Simulation summary

La3Cu2 in I4/mmm
functional: GGA-PBEsol
mean density of states in a window of roughly ±0.2 eV centred on E_F: 1.112 states/eV per atom

Rb2OsF6 in Fm-3m
functional: r2SCAN-L
mean density of states in a window of roughly ±0.2 eV centred on E_F: 0.898 states/eV per atom
spin polarisation of the electronic states near the Fermi level: -100 %
maximum site-projected spin moment: 1.500 μB

NiAgSe3, (010)-oriented film, about 12 Å thick (on the ordered crystal's own axes)
functional: r²SCAN
mean density of states in a window of roughly ±0.2 eV centred on E_F: 0.678 states/eV per atom

Zr2TaSe5Te in Cm, free-standing 2D crystal, 2 layers
functional: HSE06+D3(BJ)
mean density of states in a window of roughly ±0.2 eV centred on E_F: 0.277 states/eV per atom

V2WCr3 in Cmmm, (100)-oriented surface, 4.1 Å film
functional: GGA-PBEsol
mean density of states in a window of roughly ±0.2 eV centred on E_F: 1.503 states/eV per atom

Hf5CN4 in C2/m, (110)-oriented surface, 6.0 Å film
functional: DFT-LDA
mean density of states in a window of roughly ±0.2 eV centred on E_F: 0.358 states/eV per atom

Rh5Al in P4/mmm, (110) surface, 7.7 Å film
functional: r²SCAN
mean density of states in a window of roughly ±0.2 eV centred on E_F: 1.506 states/eV per atom

TaNb2Mo3 in Cmm2
functional: HSE
mean density of states in a window of roughly ±0.2 eV centred on E_F: 0.596 states/eV per atom